Computed values

Compound  Theory  Remark  Ionisation constant pKa at 25 °C
[Cr(OH)3(H2O)3] = [Cr(OH)4(H2O)2]⁻ + H⁺ in aqueous solution  PBE0-D3(BJ)/SMD//B3LYP-D4 with no outer waters and a literature proton hydration energy  the same calculation in ωB97M-V/SMD missed its lab check; the method's mean absolute error on like measurements is 4.1 log units  13.0